Calculated properties

Sn on ZnO(10-10); r2SCAN with HSE06 band edges (remark: this method failed its lab check); n-type Schottky barrier height: -0.08 eV; p-type Schottky barrier height: 2.58 eV
TiZn2 on GaN(000-1); r2SCAN with HSE06 band edges (remark: this method failed its lab check); n-type Schottky barrier height: 0.47 eV; p-type Schottky barrier height: 2.68 eV
Hf5Si3 on ZnO(10-10); r2SCAN with HSE06 band edges (remark: this method failed its lab check); n-type Schottky barrier height: -0.39 eV; p-type Schottky barrier height: 2.89 eV
ScNi2Ga contact on 4H-SiC(000-1); r2SCAN with HSE06 band edges (remark: this method failed its lab check); n-type Schottky barrier height: 1.13 eV; p-type Schottky barrier height: 2.01 eV